First-principles data

HSE06 (relaxed in HSE06) + transition-state theory with r²SCAN prefactors run on F on O's site in amorphous InGaZnO4, mean over sites (remark: a learned potential made the glass; not checked against measurements; a lower hop is often missed; one hop doesn't show how mobile it is) finished: log10(rate/s⁻¹) of the lowest-barrier F hop to a new site, q = +1, T = 100 °C = -10.9, log10(rate/s⁻¹) of the lowest-barrier F hop to a new site, q = +1, T = 250 °C = -3.9, log10(rate/s⁻¹) of the lowest-barrier F hop to a new site, q = +1, T = 400 °C = -0.1
HSE06 (relaxed in HSE06) + transition-state theory with r²SCAN prefactors run on an interstitial H2 molecule in amorphous In-Ga-Zn oxide (In:Ga:Zn = 4:2:3), mean over sites beside voids (remark: a learned potential made the glass; not checked against measurements) finished: log10 of the per-second rate of H2 relocation over the lowest barrier, 0 charge state, 100 °C = -5.6, log10 of the per-second rate of H2 relocation over the lowest barrier, 0 charge state, 250 °C = -0.4, log10 of the per-second rate of H2 relocation over the lowest barrier, 0 charge state, 400 °C = 2.5